Simulation summary

[SG4] CuNiHfMg(110) surface (F-43m, no. 216), 6.6-Å-thick slab (remark: doubtful: it includes the strain energy of another functional's geometry): surface energy σ = 1.74 J m⁻²